First-principles data

At the r2SCAN on HSE06 geometries level, interstitial N next to interstitial N in wurtzite AlN (space group P63mc) (charge +1, spin 1/2, about C1 symmetry, nucleus: N with 2 N at 1.34 to 1.39 Å and 1 Al at 1.78 Å, part of the defect, 1.34 Å from the atom with the most spin) shows a ¹⁴N NQCC of 4.78 MHz and a net unpaired spin inside the atomic Voronoi polyhedron of 0.312 electrons.
According to r2SCAN on HSE06 geometries, a Mg-for-B substitution adjacent to N on the B site in h-boron nitride (space group P63/mmc) (at the measured lattice, charge 0, spin 1/2, about C1 symmetry, nucleus: N with 1 N at 1.31 Å, 1 B at 1.44 Å and 1 Mg at 1.94 Å, 1.31 Å from the atom with the most spin) (remark: the sign means little, as η is near 1) has a ¹⁴N NQCC of 5.22 MHz.
According to r2SCAN on HSE06 geometries, an Os-for-Ga substitution in alpha-gallium mononitride (charge +2, spin 1/2, about Cs symmetry, nucleus: N with 1 Os at 1.96 Å and 3 Ga at 2.01 to 2.03 Å, 1.96 Å from the atom with the most spin) has a ¹⁴N NQCC of 1.59 MHz and a net unpaired spin inside the atomic Voronoi polyhedron of 0.059 electrons.